O vacancy with added H near the interface of amorphous Al2O3 on β-Ga2O3(-201), 1.1 Å into the β-Ga2O3 from interface 1; DFT-HSE06 (remark: one site in one model; shallow levels aren't counted; the passivant doesn't stay bonded at the defect; its depth differs with its charge); stable charge with the Fermi level at the VBM of β-Ga2O3 3 e; stable charge with the Fermi level at the CBM of β-Ga2O3 1 e